First-principles data

formula  space group  system  functional  formation energy E_f [eV]
RhCu5Al6  Pmmm  neutral Rh-on-Cu antisite (next to 8 Al and 6 Cu), 24-atom cell, from the pure elements  DFT-PBEsol  -2.0
ordered Al0.75Ga0.25Sb  P-43m  neutral V_Al defect, 32-atom cell, from the pure elements  DFT-PBEsol  2.5